an isolated pair of neutral Na and Pt atoms, lowest electronic state found, spin-unrestricted / scalar-relativistic r2SCAN / 2M_S at R = 0.25 Å 1 / 2M_S at R = 0.3 Å 1 / 2M_S at R = 0.35 Å 1 / 2M_S at R = 0.4 Å 1 / 2M_S at R = 0.45 Å 1 / 2M_S at R = 0.5 Å 1